Calculations on a Cl atom (bonded to 3 Pt of the surface) of reacted HCl (split into Cl (on Pt) and H (on Pt)) on bare Pt(111) (coverage 0.94 per nm²) with r2SCAN+rVV10 (remark: other products may be lower) yield a closest Cl–Pt contact distance to the surface of 2.46 Å, a d_max(Cl–Pt) to the surface of 2.47 Å and a z − z(top heavy atom of the adsorbate-free surface) of 1.8 Å.